DFT results

| compound | symmetry | system | method | remark | result |
|---|---|---|---|---|---|
| orthorhombic V4WCr3N4 | Amm2, #38 | - | PBEsol | - | cell volume per atom 9.8 Å3/atom |
| monoclinic Bi3GaS3Te3 | Pm, #6 | +1.2% biaxial strain in the (001) plane | GW (G0W0@r2SCAN) | - | computed energy gap 1.09 eV |
| Cd4S3Te | Cmmm | - | HSE06 | doubtful: it includes the strain energy of another functional's geometry | E_form -0.49 eV/atom |
| GaAsAl4N2P4 | Cm | - | PBEsol | doubtful | static dielectric constant 14.4 |